We ran r²SCAN on vacancy-compensated Sc-doped Pca2₁ HfO2, Sc on 6.25% of cation sites and vacancies on 1.56% of O sites (clamped to the polar phase's (111) plane at 0% biaxial strain, in its own lowest orientation, one quasi-random Hf30Sc2O63 cell) (remark: not checked against measurements) and found that its film energy relative to the polar orthorhombic phase (Pca2_1) film is -0.1 meV per formula unit.

When one Cl2 molecule in organosilicate glass (SiCOH) with one methyl group to each Si (modelled as Si22C22O33H66) (at one cell's bottleneck, centred 1.33 Å from the nearest atom of the undisturbed glass, closest contact Cl to H 2.53 Å, at the transition state) is calculated with r²SCAN+rVV10 (remark: the glass is a bond-switching model; for the intact gas, which may also react with the glass; a lower path may be missing), the q_Bader(molecule) is -0.03 e, the molecular bond length d is 1.985 Å, the maximum atomic displacement of the glass is 1.64 Å and the strain energy of the glass network is 0.68 eV.

We ran r²SCAN on the O-Al pair (ON–AlB) in hexagonal BN (at the measured lattice, charge -1, atom: O with 2 B at 1.43 Å and 1 Al at 1.91 Å, part of the defect) and found that its net Bader charge on O in the ground state is -1.68 e.

When iridium impurity atoms dissolved in WC in P-6m2, hexagonal (rich limits set by the pure elements or spontaneous vacancies, ignoring other compounds) is calculated with r²SCAN (remark: this method missed its lab check), the activation energy for W-vacancy-mediated diffusion at equilibrium under W-rich conditions, referenced to the most stable site is 10.14 eV and the activation energy for W-vacancy-mediated diffusion at equilibrium under C-rich conditions, referenced to the most stable site is 9.68 eV.

We ran HSE06 on r²SCAN geometries on ZnO (space group P63mc) doped with 2.6×10²¹ cm⁻³ Mo (6.25% of the Zn sublattice) (periodic array of neutral dopants, at the undoped r2SCAN lattice, site symmetry m, no spin-orbit coupling) (remark: not checked against measurements; another form is close in energy, and other methods may prefer it) and found that its EF − EC (rigid-band approximation, undoped host at the same electron concentration) is 1.760 eV and its density of states at the Fermi energy for a rigid-band model of the pristine host with equal electron density is 3.1e+21 per eV per cm³.

We ran rev-vdW-DF2 on the band of the umbrella of CH3 bonded to Si (3 modes per cell) at the reacting site before the step SiMe3* → SiMe2* + Me* (earlier: SiMe3(NMe2) dissociates at its bond to NMe2) on Ir(111) (clean) (1.0 nm² cell) (remark: such values missed their lab check in r2SCAN+rVV10) and found that its intensity-weighted band center in the harmonic approximation is 1218 1/cm.

We ran rev-vdW-DF2 on an ordered monolayer of the carboxylic acid C9H18O2 (R-COOH → RCOO* + ½ H2, R = octyl) on unmodified niobium (110) (3.72 molecules per nm², 2 per cell) (remark: not checked against measurements) and found that its bare-surface work function Φ0 is 4.68 eV.

When an Al atom (in C2H6Al; bonded to 2 C, and to Al of the surface) of the adsorbed product of the step AlMe3 → AlMe2* + Me* on bare Al(111) (coverage 0.91 per nm²) is calculated with r²SCAN ΔSCF on r²SCAN+rVV10 geometries (remark: not checked against measurements; the product may have lower forms), the core-level Al 2p3/2 binding-energy shift (relative to Al bonded to 3 C in gaseous AlMe3, after adding the adsorbate-free surface's work function) is -2.76 eV, the initial-state part of the Al 2p3/2 shift (relative to Al bonded to 3 C in gaseous AlMe3, after adding the adsorbate-free surface's work function) is 0.68 eV and the final-state (screening) part of the Al 2p3/2 shift (relative to Al bonded to 3 C in gaseous AlMe3, after adding the adsorbate-free surface's work function) is -3.44 eV.

We ran G0W0@ωB97X-D3(BJ)//ωB97X-D3(BJ) on gaseous ZrF4(NMe3) (name: tetrafluoro(trimethylamine)zirconium) (remark: not checked against measurements) and found that its vertical ionization energy from occupied level 19 (counted from the HOMO, degenerate levels as one) is 39.6 eV.

When La on Hf's site next to Nb on Hf's site in monoclinic HfO2 in P21/c (charge +1, spin 1/2, about C1 symmetry, nucleus: Nb with 7 O at 1.87 to 2.27 Å, part of the defect, 4.62 Å from the atom with the most spin) is calculated with r²SCAN on HSE06 geometries (remark: not checked against measurements; the sign means little, as η is near 1), the ⁹³Nb quadrupole coupling constant e²Qq/h is 72.5 MHz.

We ran HISS on near-interfacial O_i defect in an a-HfO2/a-InGa3Zn2O8 stack (1.0 Å into the amorphous InGa3Zn2O8 from interface 2, bonded to 1 Hf + 1 In + 2 O at charge +2, bonded to 2 Hf + 1 In at charge -2, Fermi level at the VBM of amorphous InGa3Zn2O8, against O2 molecules) (remark: one site in one model; the defect moves or rebonds away from this site; not checked against measurements) and found that its formation energy, charge state -1 is 3.87 eV.

We ran rev-vdW-DF2//r²SCAN+rVV10 on the reaction O-InMe2* + glycol → O-InMe(OCH2CH2OH)* + CH4 (co-reactant's ligand exchange; following O-H* + InMe3 → O-InMe2* + CH4; the grafted In is bonded to one O and one OH of the surface) on α-cristobalite SiO2(101) with 4.9 single silanols per nm² (1.63 nm² cell) (remark: not checked against measurements; includes a rearrangement of the surface) and found that its E_ads before reaction (negative = bound) is -1.11 eV.

When one Re atom on free-standing monolayer 1H-WS2 with a vacancy of one W and all its six S neighbours is calculated with r²SCAN+rVV10 (remark: not checked against measurements; the empty opening is metastable; the atom falls into the opening, which then holds it; leaving the opening costs more), the through-plane migration barrier across the sheet from the landing site is 0.00 eV.

When an O atom (bonded to H and C; donating an H bond to O) of intact adsorbed CF3COOH on bare anatase-phase TiO2 (101) substrate (coverage 0.86 per nm²) is calculated with HSE06 ΔSCF on r²SCAN+rVV10 geometries (remark: not checked against measurements), the XPS chemical shift of O 1s vs. O bonded to H and C in the free CF3COOH molecule is -2.23 eV.

We ran rev-vdW-DF2//r²SCAN+rVV10 on the reaction HCl(g) → HCl(surface, split or whole) on initially bare α-MoO3(010), after adsorbing 1.5 HCl per nm² (1.29 nm² cell) (remark: not checked against measurements; the slab may be too thin) and found that its coverage-averaged reaction energy, 0 → this coverage is -0.18 eV and its interval-averaged reaction energy (coverage from 0.8/nm² to the current coverage) is -0.21 eV.

When a Cr interstitial (Cr_i) in CaF2 in Fm-3m, cubic is calculated with DD-RSH-CAM (remark: a lower state may be missing; this method missed its lab check on levels), the E_ZPL (electron capture, initial charge +3) is 7.30 eV, the dFC (electron capture, initial charge state +3) is 3.07 eV, the average phonon energy for electron capture in charge state +3 is 58 meV, the lower bound on the Huang–Rhys factor S for electron capture in charge state +3 is 52.8, the classical electron capture barrier ΔEb (initial charge +3) is 1.46 eV and the luminescence band maximum for radiative capture of an electron by the defect with charge +3 is 4.23 eV.